DFT results

an adlayer of atomic P on Ir(111) (1.03 nm² cell) was studied in optB88-vdW//rev-vdW-DF2, where its ΔEf per adsorbate at 1.0 nm^-2 vs. PH3(g) and H2(g), mean equals -2.28 eV, its ΔEf per adsorbate at 3.9 nm^-2 vs. PH3(g) and H2(g), mean equals -2.21 eV, its ΔEf per adsorbate at 5.8 nm^-2 vs. PH3(g) and H2(g), mean equals -2.06 eV, its ΔEf per adsorbate at 7.8 nm^-2 vs. PH3(g) and H2(g), mean equals -1.87 eV, its ΔEf per adsorbate at 9.7 nm^-2 vs. PH3(g) and H2(g), mean equals -1.61 eV and its ΔEf per adsorbate at 11.6 nm^-2 vs. PH3(g) and H2(g), mean equals -1.30 eV.
Within r2SCAN + one-dimensional multiphonon theory with HSE06 coupling, substitutional Pb on the Si site in alpha-quartz silicon dioxide (overall spin moment 0 μB when the defect charge is 0, 1 μB when it is -1) (remark: other routes probably dominate; such values missed their lab check badly, and real capture can be far faster) is found to have a hole capture cross section by direct multiphonon emission at room temperature for the defect in charge state -1 of 5.9e-21 cm².
Within optB88-vdW//rev-vdW-DF2, CH3C(CH3)NH* dissociation to CH3C(CH3)N* + H* at the (111) surface of molybdenum (remark: not checked against measurements) is found to have a reaction energy at infinite separation of the adsorbed species of -0.41 eV.
Within r2SCAN with semicore states, a Zn atom (bonded to 4 O at 1.93 to 2.01 Å) in amorphous mixed oxide of indium, gallium and zinc in the atomic proportions 3:1:1 (non-defective cell, melt-quench realization 2) (remark: such values missed their lab check; a learned potential made the glass) is found to have a C_Q (e²qQ/h) of ⁶⁷Zn of 23.6 MHz.
the reaction RuO(hfac)* → RuO* + hfac* on Ru(0001) (hfac: hexafluoroacetylacetonate) was studied in RPBE//rev-vdW-DF2 (remark: this method puts whole depositions too far uphill), where its reaction energy at infinite separation of the adsorbed species equals -0.27 eV.
A complex of H in an interstitial position and substitutional Al on the Hf site in m-hafnia (charge +1, spin 1/2, about C1 symmetry, nucleus: Hf with 7 O at 2.03 to 2.20 Å, 2.2 Å from the atom with the most spin) was studied in PBEsol on HSE06 geometries (remark: a lower, rearranged state exists), where its atomic spin population (Voronoi partitioning) equals -0.008 electrons.
Within optB88-vdW//rev-vdW-DF2, C2H2 adsorbed on Si-terminated NbSi2(10-12) (remark: the same calculation in rev-vdW-DF2 missed its lab check on binding energies) is found to have a harmonic ΔG_ads at 200 °C, 10 Pa of -1.32 eV, a harmonic ΔG_ads at 300 °C, 10 Pa of -1.06 eV and a harmonic ΔG_ads at 400 °C, 10 Pa of -0.80 eV.
Within r2SCAN+rVV10, the etch step (*Si)2Si(OH)2 + OH(g) → (*Si)Si(OH)3 + *Si• (OH• breaking the Si-Si back bond; once the site has reacted with 1 H2O) on Si(100) 2×1 with both atoms of every dimer bearing one H (1.18 nm² slab cell) is found to have a change in zero-point energy from the separated reactants to the product of 0.16 eV.
Within r2SCAN-D4/SMD//B3LYP-D4, Ge–O bond cleavage in GeH2(SiH3)-OH (a cluster model of SiGe) by F⁻ in aqueous solution (3 additional explicit water molecules, 1 M etchant, associative pathway, not the lowest path found) (remark: this method missed its lab check; rough, as a constrained structure stands in for a saddle) is found to have a largest free energy barrier at 25 °C measured from the reactants or any preceding minimum of 82.8 kJ mol⁻¹.
Within rev-vdW-DF2//r2SCAN+rVV10, the removal of one surface atom as NO(g) on initially bare TiN(100), after adsorbing 11.2 O per nm² (0.71 nm² cell) (remark: not checked against measurements; a rebuilt layer, which a real surface needn't reach; an upper bound; the slab may be too thin) is found to have a minimum removal energy over the sites sampled, any ligands coming from the surface of 5.21 eV.
the gas-phase dissociative electron attachment e⁻ + Mg(vinyl)2 → Mg(vinyl)⁻ + C2H3 was studied in PBE0-D3(BJ)//ωB97X-D3(BJ) (remark: not checked against measurements), where its thermodynamic threshold (T = 0 K) equals 1.96 eV.
Within RPBE+D4, Ag at the coherent Cu(111)/bilayer h-BN interface (Γ = 1/0.66 atoms/nm², 1:1 interface supercell, twisted by 0°, BN lattice strained 0.7% and 0.7%) (remark: not checked against measurements; an idealized interface, with no sites tried inside the BN) is found to have a segregation energy at the most stable site, relative to a substitutional site in bulk Cu (negative = favorable segregation) of -0.58 eV.
Within RPBE//rev-vdW-DF2, the dissociation AlH(Me-amd)* → AlH* + Me-amd* on the Al/Rh-terminated RhAl(110) surface (Me-amd: N,N'-dimethylacetamidinate) (remark: this method puts whole depositions too far uphill) is found to have a reaction energy at infinite separation of the adsorbed species of 1.52 eV.
Within r2SCAN+rVV10 on rescaled rev-vdW-DF2 geometries, W substituting for one Sc atom at a depth of 2.6 Å in Sc-terminated ScSi(010) (axes c < a < b) (remark: the same calculation in rev-vdW-DF2 missed its lab check on pure metals; run without spin, though it may be magnetic) is found to have an energy to replace one scandium atom with tungsten using the elemental solids as reservoirs of 2.43 eV.
Within LAK, tetragonal ditungsten nitride [I41/amd] (remark: not checked against measurements; the lattice has imaginary phonons at 295 K in one or more functionals) is found to have an a-axis ρ₀λ figure of merit in the constant-mean-free-path approximation of 8.28 ×10⁻¹⁶ Ω m², a ρ₀λ product along c (constant mean free path approximation) of 10.7 ×10⁻¹⁶ Ω m² and a ρλ averaged over directions at constant λ of 8.94 ×10⁻¹⁶ Ω m².
the gas-phase dissociation WCl3(NH2)⁺ → WCl2(NH2)⁺ + Cl was studied in ωB97M-V//ωB97X-D3(BJ) (remark: not checked against measurements; a ground state's spin is unsure), where its dissociation energy at 0 K equals 4.00 eV.
Within ωB97M-V//ωB97X-D3(BJ), the gas-phase dissociation CH2C≡CH⁻ → CHCCH + H⁻ (parent molecule: propargyl radical) (remark: not checked against measurements) is found to have a dissociation energy at 0 K of 4.23 eV.
Within LDA on r2SCAN+rVV10 geometries, Si_Hf at the 180° domain wall on (100) in polar orthorhombic HfO2 (space group Pca2_1) (tetragonal order parameter of equal sign on both sides, polar layers in registry, charge q = 0, defect at (0, 0, 0) referred to the nonpolar parent cell, 51 Å² of wall per defect) (remark: not checked against measurements; the fixed cell favours places midway through a step; the wall is held partway through a step, so it depends on the defects' spacing) is found to have a binding energy of the defect to the domain wall, positive for attraction of 0.638 eV.
the reaction [PbCl(H2O)3]⁺(aq) ⇌ [PbCl(OH)(H2O)2](aq) + H⁺(aq) was studied in ωB97M-V/SMD//B3LYP-D4 with no outer waters and a literature proton hydration energy (remark: this method missed its lab check; the method's mean absolute error on like measurements is 4.1 log units), where its pK_a at 25 °C equals 6.9 and its standard reaction free energy ΔG° at 25 °C equals 39.4 kJ mol⁻¹.
originally adsorbate-free amorphous InGaZnO4 following oxygen-to-fluorine exchange (0.9 O removed per nm², 2 F added per O removed) (1.16 nm² slab cell) was studied in r2SCAN+rVV10 (remark: from a provisional projection; one patch of a glass that a learned potential made), where its mean ICOHP of the intact In–O back bonds before modification, for surface In bonded to 1 F of the added atoms equals -4.47 eV and its bond-averaged ICOHP for intact back bonds from surface In with 1 added F to neighboring O, after modification equals -4.50 eV.
Within ωB97M-V//ωB97X-D3(BJ), the appearance of Cl⁺ from gaseous SO2Cl2 under electron impact (co-products: SO2Cl + 2 e⁻) (remark: not checked against measurements) is found to have a thermodynamic threshold (T = 0 K) of 15.55 eV.
Within r2SCAN+rVV10, InMe3 adsorbed on a free monolayer of MoS2 (molecular adsorption, coverage 0.72 nm⁻²) is found to have a net atoms-in-molecules (Bader) charge on the adsorbate of -0.01 e and a vacuum level shift ΔE_vac due to adsorption of 0.14 eV.
Within HSE06, N on O's site next to a vacancy of Al in theta-Al2O3 [C2/m] (in its lowest form at each charge) (remark: not checked against measurements) is found to have a relaxation volume in charge state 0 of 2.5 Å3.
Within scalar-relativistic MP2, the isolated neutral F–Ca diatomic system (lowest-lying state found, classical elastic scattering, repulsive part of the interaction, vs. relative kinetic energy) (remark: not checked against measurements) is found to have a MTCS at 100 eV of 2.23 Å², a MTCS at 300 eV of 1.28 Å², a MTCS at 1000 eV of 0.607 Å² and a MTCS at 3000 eV of 0.244 Å².